Calculated properties

DFT-r2SCAN run on Y2Pd4InSn3 (space group P-4m2) finished: volume = 22 Å³/atom
DFT-r2SCAN run on Sc3NbCo4 (space group I4/mmm) finished: volume = 15 Å³/atom
DFT-r2SCAN run on ZrAgZn2 (space group Fm-3m) finished: volume = 17 Å³/atom
DFT-r2SCAN run on RhCu5Zn2 (space group Pbam) finished: volume = 12 Å³/atom
r2SCAN+U+rVV10 run on Rb4NiSbCl12 (space group Cmmm) finished: volume = 27 Å³/atom
DFT-r2SCAN run on MgIr3Al2 (space group P4/mmm) finished: volume = 14 Å³/atom
DFT-r2SCAN run on ScHf2P3 (space group Pnma) finished: volume = 18 Å³/atom
r2SCAN+U run on NaLi2TiCl6 (space group P1) finished: volume = 21 Å³/atom
DFT-r2SCAN run on Sc4Mo2Si3C3 (space group C2/c) finished: volume = 15 Å³/atom
DFT-r2SCAN run on Y6ZnIn2 (space group P-62m) finished: volume = 29 Å³/atom
r2SCAN+U run on MgMn4O8 (space group C2/m) finished: volume = 10 Å³/atom
r2SCAN+U run on SrLaNiO4 (space group Cmcm) finished: volume = 13 Å³/atom
DFT-r2SCAN run on LaIr2In7 (space group I4/mmm) finished: volume = 24 Å³/atom
DFT-r2SCAN run on TiFeAl5 (space group P4/mmm) finished: volume = 15 Å³/atom
DFT-r2SCAN run on Sc4RuAl (space group F-43m) finished: volume = 21 Å³/atom
r2SCAN+rVV10 run on C16H12Cl2O4 (space group P-1) finished: volume = 11 Å³/atom